| Formula | Symmetry | Case | Method | Remark | Result |
|---|---|---|---|---|---|
| ordered Ga0.5In0.5P0.5Sb0.5 | I212121 | - | hybrid DFT (HSE06) | - | enthalpy of formation -0.26 eV atom⁻¹ |
| hexagonal-diamond Ge | P63/mmc | - | r2SCANh+SOC | - | calculated band gap 0.38 eV |
| In2B2As3Sb | Cm | - | OFR2 | doubtful: it includes the strain energy of another functional's geometry | enthalpy of formation 0.11 eV atom⁻¹ |
| Li2TiN2 | P-3m1 | -1.2% uniaxial strain along [1-100] | DFT (LDA) | - | calculated band gap 0.75 eV |
| Cd2GeSiN4 | I-4 | - | hybrid DFT (HSE06) | - | calculated smallest direct gap 2.878 eV |
| ordered Ba0.25Sr0.5Ca0.25Se | P2/m | -2% uniaxial strain along [100] | hybrid DFT (HSE06) | - | calculated smallest direct gap 2.873 eV; strain energy 2.393 meV/atom; uniaxial tensile stress (negative in compression) -1.216 GPa |
| KGaSe2 | C2/c | +2.4% biaxial strain in the (001) plane | DFT (r2SCAN) | - | total (electronic + ionic) dielectric constant 8.2 |
| RbPN2 | I4/mcm | - | DFT (r2SCAN) | - | effective mass of electrons 0.45 m₀ |
| In2GaPAs2 | Imm2 | - | r2SCAN0 | - | calculated smallest direct gap 1.609 eV |
| Cu2SiS3 | Cmc21 | -2% uniaxial strain along [100] | DFT (r2SCAN) | - | lowest zone-centre optic mode frequency (negative when imaginary) 70.40 cm⁻¹; average high-frequency dielectric constant 7.863; orientationally averaged refractive index in the long-wavelength limit 2.804 |
| Au2AgZn | P4mm | - | PET-MAD-S 1.6 (machine-learned potential) | doubtful: it relaxed to a cell whose proportions differ from the given one's by over 8% | cell volume per atom 16.6 Å^3/atom |
| MgCN2 | C2/m | - | PET-OMAD-S (machine-learned potential) | - | cell volume per atom 10.8 Å^3/atom |